Computed values

When an O atom (neighbours Ga at 1.84 Å (which has 4 O), Zn at 1.85 Å (3 O), Zn at 1.90 Å (3 O); 2.82 Å from the defect) at an O vacancy (charge 0; the missing O was bonded to 1 In and 3 Zn; nearest metals Zn at 1.8 Å, In at 1.9 Å, Zn at 2.3 Å and Zn at 2.7 Å) in amorphous InGaZnO4 of low density (5.24 g/cm³) (1 eV broadening, energy scale calibrated to ZnO's measured peak) is calculated with r2SCAN with a full core hole (remark: not checked against measurements; a learned potential made the glass), the O K-edge XANES peak height (absolute cross section, peak 1 of 4) is 1.10 Mb, the σ_peak (O K-edge, 2nd of 4 peaks) is 0.54 Mb, the O K-edge absorption cross section at the 3rd of 4 peaks is 0.53 Mb and the O K-edge absorption cross section at the 4th of 4 peaks is 0.40 Mb. We ran LAK with a full core hole on r2SCAN geometries on an O atom (neighbours In at 2.10 Å (which has 6 O), In at 2.19 Å (6 O), In at 2.34 Å (6 O), In at 2.38 Å (6 O)) in amorphous In-Ga-O with In:Ga = 2:1 (defect-free, quenched sample 7, 1 eV broadening, energy scale calibrated to ZnO's measured peak) (remark: not checked against measurements; a learned potential made the glass) and found that its O K-edge XANES peak height (absolute cross section, peak 1 of 3) is 1.16 Mb, its σ_peak (O K-edge, 2nd of 3 peaks) is 0.73 Mb and its O K-edge absorption cross section at the 3rd of 3 peaks is 0.61 Mb.